Computed values

Formula & Space group & System & Functional & γ_surf [J/m^2] \\
\hline
Fe2NiPd (111) surface & P4/mmm, No. 123 & top layer Fe2NiPd, then Fe2NiPd & r2SCAN meta-GGA & 2.03 \\